Simulation summary

| Formula | Symmetry | Functional | Remark | Result |
|---|---|---|---|---|
| tetragonal BaSe<sub>2</sub> | I4/mcm | r2SCAN+rVV10 | - | highest hole effective mass in any crystal direction 2.59 m_0; energy separation between the highest and second-highest valence bands at the VBM k-point 1.15 eV; smallest splitting between the lowest and next conduction bands near the conduction band minimum 0.62 eV; minimum splitting between the top two valence bands near the VBM 1.00 eV; absolute CBM offset between spin channels 0.00 eV; abs(E<sub>v</sub>↑ − E<sub>v</sub>↓) 0.00 eV |
| SrTa2N4 | P2/c | r2SCAN+rVV10 | - | highest hole effective mass in any crystal direction 7.70 m_0; energy separation between the highest and second-highest valence bands at the VBM k-point 0.33 eV; smallest splitting between the lowest and next conduction bands near the conduction band minimum 0.00 eV; minimum splitting between the top two valence bands near the VBM 0.18 eV; limited DOS effective mass of electrons 1.30 m_0 |
| orthorhombic Ga<sub>3</sub>Ge<sub>4</sub>P<sub>3</sub> | Imm2 | DFT-r2SCAN | or more | highest hole effective mass in any crystal direction 50 m_0 |
| monoclinic ZnBe<sub>3</sub>I<sub>4</sub>Br<sub>4</sub> | C2 | r2SCAN+rVV10 | - | highest hole effective mass in any crystal direction 9.95 m_0; energy separation between the highest and second-highest valence bands at the VBM k-point 0.10 eV; smallest splitting between the lowest and next conduction bands near the conduction band minimum 1.01 eV; minimum splitting between the top two valence bands near the VBM 0.00 eV; absolute CBM offset between spin channels 0.00 eV; abs(E<sub>v</sub>↑ − E<sub>v</sub>↓) 0.00 eV |